Computed values

Al(CH3CH(CH2)CH3)2F/NiAl(110) (Al/Ni termination) by detailed balance with unit sticking on rev-vdW-DF2 (remark: this method missed its lab check on binding energies) → lg(k_des/s⁻¹) at T = 200 °C 0.6, lg(k_des/s⁻¹) at T = 300 °C 3.7, lg(k_des/s⁻¹) at T = 400 °C 5.9
Mo(N(CH3)2)4 adsorbed on Mo(110) by detailed balance with unit sticking on rev-vdW-DF2 (remark: this method missed its lab check on binding energies; some starts fell apart, so it may be short-lived) → lg(k_des/s⁻¹) at T = 200 °C -20.4, lg(k_des/s⁻¹) at T = 300 °C -13.1, lg(k_des/s⁻¹) at T = 400 °C -7.9
WOCl2 adsorbed on the Si-terminated (112) surface of tetragonal WSi2 by detailed balance with unit sticking on r2SCAN+rVV10//rev-vdW-DF2 (remark: the same calculation in rev-vdW-DF2 missed its lab check on binding energies; may be bound too weakly, as this method favours another spin; some starts fell apart, so it may be short-lived) → lg(k_des/s⁻¹) at T = 200 °C -27.1, lg(k_des/s⁻¹) at T = 300 °C -19.1, lg(k_des/s⁻¹) at T = 400 °C -13.5
SiBrI3 adsorbed on Si-terminated hexagonal MoSi2(10-11) by detailed balance with unit sticking on optB88-vdW//rev-vdW-DF2 (remark: the same calculation in rev-vdW-DF2 missed its lab check on binding energies) → lg(k_des/s⁻¹) at T = 200 °C 9.1, lg(k_des/s⁻¹) at T = 300 °C 10.5, lg(k_des/s⁻¹) at T = 400 °C 11.4
adsorbed MoOBr2 on Si-terminated Mo3Si(110) by detailed balance with unit sticking on rev-vdW-DF2 (remark: this method missed its lab check on binding energies) → lg(k_des/s⁻¹) at T = 200 °C -24.9, lg(k_des/s⁻¹) at T = 300 °C -17.3, lg(k_des/s⁻¹) at T = 400 °C -12.0
C2H2 adsorbed on the Al/Ir-terminated IrAl(110) surface by detailed balance with unit sticking on optB88-vdW//rev-vdW-DF2 (remark: the same calculation in rev-vdW-DF2 missed its lab check on binding energies) → lg(k_des/s⁻¹) at T = 200 °C -9.8, lg(k_des/s⁻¹) at T = 300 °C -5.1, lg(k_des/s⁻¹) at T = 400 °C -1.8
Al(N(CH3)2)2F/CoAl(110) (Al/Co termination) by detailed balance with unit sticking on RPBE//rev-vdW-DF2 (remark: the same calculation in rev-vdW-DF2 missed its lab check on binding energies) → lg(k_des/s⁻¹) at T = 200 °C 9.1, lg(k_des/s⁻¹) at T = 300 °C 10.9, lg(k_des/s⁻¹) at T = 400 °C 12.1
SiCl3CH2CHCH2 adsorbed on Si-terminated PtSi(011) (axes b < a < c) by detailed balance with unit sticking on r2SCAN+rVV10//rev-vdW-DF2 (remark: the same calculation in rev-vdW-DF2 missed its lab check on binding energies) → lg(k_des/s⁻¹) at T = 200 °C -2.5, lg(k_des/s⁻¹) at T = 300 °C 1.3, lg(k_des/s⁻¹) at T = 400 °C 3.9
adsorbed CO2 on Al-terminated RuAl(100) by detailed balance with unit sticking on RPBE//rev-vdW-DF2 (remark: the same calculation in rev-vdW-DF2 missed its lab check on binding energies) → lg(k_des/s⁻¹) at T = 200 °C 7.5, lg(k_des/s⁻¹) at T = 300 °C 9.1, lg(k_des/s⁻¹) at T = 400 °C 10.2
CH3NCH2 adsorbed on Si-terminated C49-TiSi2(021) (axes a < c < b) by detailed balance with unit sticking on RPBE//rev-vdW-DF2 (remark: the same calculation in rev-vdW-DF2 missed its lab check on binding energies) → lg(k_des/s⁻¹) at T = 200 °C 11.4, lg(k_des/s⁻¹) at T = 300 °C 12.5, lg(k_des/s⁻¹) at T = 400 °C 13.3
Ru(EtCp)(dmpd) adsorbed on Ru(10-15), dmpd: 2,4-dimethylpentadienyl by detailed balance with unit sticking on optB88-vdW//rev-vdW-DF2 (remark: the same calculation in rev-vdW-DF2 missed its lab check on binding energies) → lg(k_des/s⁻¹) at T = 200 °C -26.9, lg(k_des/s⁻¹) at T = 300 °C -19.1, lg(k_des/s⁻¹) at T = 400 °C -13.7
cyclo[CH2CH2CH2CH2CH2] adsorbed on Mo/N-terminated β-Mo2N(001) by detailed balance with unit sticking on r2SCAN+rVV10//rev-vdW-DF2 (remark: the same calculation in rev-vdW-DF2 missed its lab check on binding energies) → lg(k_des/s⁻¹) at T = 200 °C 8.2, lg(k_des/s⁻¹) at T = 300 °C 9.6, lg(k_des/s⁻¹) at T = 400 °C 10.5